First-principles data

Formula & Symmetry & Method & Result \\
\hline
Al6MoTi & P4/mmm & DFT (r2SCAN) & density of states at the Fermi level 0.22 per eV per atom \\
Mg2SnBi & P4/mmm & r²SCAN+rVV10 & energy width ΔE of the hyperbolic window 0.00 eV; ⟨ε2^inter⟩ (800–2500 nm) 14 \\